DFT results

Formula, Symmetry, System, Theory, Remark, Result
corundum (aluminum oxide), -, "substitutional Li on the Al site, charge -2, no free-carrier scattering, 1e20 defects/cm³, averaged over directions", r²SCAN + T-matrix and Boltzmann transport, this method missed its lab check on dopants that give free carriers, lattice thermal conductivity κL at 300 K in the mass-only approximation for defect scattering 38.3 W/(m K)
4H-silicon carbide, -, "interstitial Fe, 4H polytype, charge -2, no free-carrier scattering, averaged over directions", HSE06 (partly with r²SCAN force constants) + T-matrix and Boltzmann transport, "the same calculation in r2SCAN missed its lab check on dopants that give free carriers; the defect's scattering is probably a little low; rough, as it's largely extrapolated to long waves; from a small supercell, whose images affect the defect strongly", lattice thermal conductivity at 300 K for a defect concentration of 1 × 10²¹ cm⁻³ 81.6 W/(m K)
MgO, Fm-3m, "C on O's site, neutral, 2 unpaired electrons, 1e20 defects/cm³", HSE06 (partly with r²SCAN force constants) + T-matrix and Boltzmann transport, the same calculation in r2SCAN missed its lab check; leaves out scattering by the defect's spin or reorientation; the change in the bonds probably reaches beyond the atoms calculated, lattice thermal conductivity κL at 300 K in the mass-only approximation for defect scattering 54.6 W/(m K); phonon thermal conductivity at 300 K with defect-induced force-constant changes but no mass difference 46.0 W/(m K)
diamond cubic silicon, -, "substitutional Se, charge +2, no free-carrier scattering, 1e20 defects/cm³", r²SCAN + T-matrix and Boltzmann transport, this method missed its lab check on dopants that give free carriers, phonon thermal conductivity at 300 K with mean free paths limited to 20 nm by boundary scattering 13.7 W/(m K); phonon thermal conductivity at 300 K with mean free paths limited to 100 nm by boundary scattering 26.1 W/(m K); phonon thermal conductivity at 300 K with mean free paths limited to 1000 nm by boundary scattering 42.7 W/(m K)
indium gallium zinc oxide (ZnInGaO4), R3m, "substitutional Hf on the In site, ordered model, charge +1, no free-carrier scattering, 1e20 defects/cm³, averaged over directions", HSE06 (partly with r²SCAN force constants) + T-matrix and Boltzmann transport, "the same calculation in r2SCAN missed its lab check on dopants that give free carriers; the real, disordered material conducts heat much less well", lattice thermal conductivity κL at 300 K in the mass-only approximation for defect scattering 23.6 W/(m K)
beta-gallium(III) oxide, C2/m, "substitutional Ge on the Ga site, tetrahedral Ga site, charge +1, no free-carrier scattering, 1e20 defects/cm³, averaged over directions", r²SCAN + T-matrix and Boltzmann transport, this method missed its lab check on dopants that give free carriers, lattice thermal conductivity κL at 300 K in the mass-only approximation for defect scattering 18.7 W/(m K)
wurtzite gallium nitride, P63mc, "substitutional Mo on the Ga site, charge +1, 2 unpaired electrons, no free-carrier scattering, 1e20 defects/cm³, averaged over directions", r²SCAN + T-matrix and Boltzmann transport, this method missed its lab check on dopants that give free carriers; the defect's scattering is probably a little low; leaves out scattering by the defect's spin or reorientation, phonon thermal conductivity at 300 K with mean free paths limited to 20 nm by boundary scattering 17.6 W/(m K); phonon thermal conductivity at 300 K with mean free paths limited to 100 nm by boundary scattering 41.1 W/(m K); phonon thermal conductivity at 300 K with mean free paths limited to 1000 nm by boundary scattering 82.3 W/(m K)
wurtzite AlN, P63mc, "Zr on Al's site, charge +1, no free-carrier scattering, 1e20 defects/cm³, averaged over directions", HSE06 (partly with r²SCAN force constants) + T-matrix and Boltzmann transport, the same calculation in r2SCAN missed its lab check on dopants that give free carriers, lattice thermal conductivity κL at 300 K in the mass-only approximation for defect scattering 161 W/(m K)
wurtzite ZnO, P63mc, "Li on Zn's site, charge -1, no free-carrier scattering, averaged over directions", r²SCAN + T-matrix and Boltzmann transport, this method missed its lab check on dopants that give free carriers; the defect's scattering is probably a little low, κ_lat(300 K) at a defect concentration of 1×10¹⁷ cm⁻³ 48.1 W/(m K); phonon thermal conductivity at 300 K and a defect density of 1 × 10¹⁸ cm⁻³ 48.0 W/(m K); phonon contribution to the thermal conductivity at 300 K with 1 × 10¹⁹ defects per cm³ 46.9 W/(m K); lattice contribution to the thermal conductivity at 300 K with 1 × 10²⁰ defects per cm³ 39.2 W/(m K); lattice thermal conductivity at 300 K for a defect concentration of 1 × 10²¹ cm⁻³ 19.5 W/(m K)
rutile tin dioxide, P42/mnm, "interstitial H, charge +1, no free-carrier scattering, averaged over directions", r²SCAN + T-matrix and Boltzmann transport, this method missed its lab check on dopants that give free carriers; the defect's scattering is probably a little low, κ_lat(300 K) at a defect concentration of 1×10¹⁷ cm⁻³ 47.1 W/(m K); phonon thermal conductivity at 300 K and a defect density of 1 × 10¹⁸ cm⁻³ 47.1 W/(m K); phonon contribution to the thermal conductivity at 300 K with 1 × 10¹⁹ defects per cm³ 46.5 W/(m K); lattice contribution to the thermal conductivity at 300 K with 1 × 10²⁰ defects per cm³ 41.9 W/(m K); lattice thermal conductivity at 300 K for a defect concentration of 1 × 10²¹ cm⁻³ 25.8 W/(m K)
beta-silicon nitride, -, "substitutional O on the N site, 2c (on the threefold axis) N site, charge +1, no free-carrier scattering, averaged over directions", PBEsol (partly with r²SCAN force constants) + T-matrix and Boltzmann transport, the same calculation in r2SCAN missed its lab check on dopants that give free carriers; the defect's scattering is probably a little low; this method makes the pure crystal's conductivity far too high, κ_lat(300 K) at a defect concentration of 1×10¹⁷ cm⁻³ 163 W/(m K); phonon thermal conductivity at 300 K and a defect density of 1 × 10¹⁸ cm⁻³ 163 W/(m K); phonon contribution to the thermal conductivity at 300 K with 1 × 10¹⁹ defects per cm³ 161 W/(m K); lattice contribution to the thermal conductivity at 300 K with 1 × 10²⁰ defects per cm³ 150 W/(m K); lattice thermal conductivity at 300 K for a defect concentration of 1 × 10²¹ cm⁻³ 105 W/(m K)
diamond (carbon), -, "substitutional O, charge +1, 1 unpaired electron, no free-carrier scattering, 1e20 defects/cm³", PBEsol (partly with r²SCAN force constants) + T-matrix and Boltzmann transport, "the same calculation in r2SCAN missed its lab check on dopants that give free carriers; leaves out scattering by the defect's spin or reorientation; from a small supercell, whose images affect the defect strongly", lattice thermal conductivity κL at 300 K in the mass-only approximation for defect scattering 1990 W/(m K); phonon thermal conductivity at 300 K with defect-induced force-constant changes but no mass difference 899 W/(m K)
ZB gallium arsenide, -, "substitutional N on the As site, neutral, 1e20 defects/cm³", r²SCAN + T-matrix and Boltzmann transport, this method missed its lab check, phonon thermal conductivity at 300 K with mean free paths limited to 20 nm by boundary scattering 5.74 W/(m K); phonon thermal conductivity at 300 K with mean free paths limited to 100 nm by boundary scattering 11.9 W/(m K); phonon thermal conductivity at 300 K with mean free paths limited to 1000 nm by boundary scattering 22.1 W/(m K)
boron nitride (BN), F-43m, "substitutional Cl on the N site, charge +2, no free-carrier scattering", r²SCAN + T-matrix and Boltzmann transport, this method missed its lab check on dopants that give free carriers; the defect's scattering is probably a little low, κ_lat(300 K) at a defect concentration of 1×10¹⁷ cm⁻³ 813 W/(m K); phonon thermal conductivity at 300 K and a defect density of 1 × 10¹⁸ cm⁻³ 799 W/(m K); phonon contribution to the thermal conductivity at 300 K with 1 × 10¹⁹ defects per cm³ 703 W/(m K); lattice contribution to the thermal conductivity at 300 K with 1 × 10²⁰ defects per cm³ 433 W/(m K); lattice thermal conductivity at 300 K for a defect concentration of 1 × 10²¹ cm⁻³ 191 W/(m K)
zinc-blende GaP, F-43m, "Cu on Ga's site, charge -2, no free-carrier scattering", PBEsol (partly with r²SCAN force constants) + T-matrix and Boltzmann transport, the same calculation in r2SCAN missed its lab check on dopants that give free carriers; the defect's scattering is probably a little low; the change in the bonds probably reaches beyond the atoms calculated, κ_lat(300 K) at a defect concentration of 1×10¹⁷ cm⁻³ 96.9 W/(m K); phonon thermal conductivity at 300 K and a defect density of 1 × 10¹⁸ cm⁻³ 96.7 W/(m K); phonon contribution to the thermal conductivity at 300 K with 1 × 10¹⁹ defects per cm³ 94.3 W/(m K); lattice contribution to the thermal conductivity at 300 K with 1 × 10²⁰ defects per cm³ 77.4 W/(m K); lattice thermal conductivity at 300 K for a defect concentration of 1 × 10²¹ cm⁻³ 39.5 W/(m K)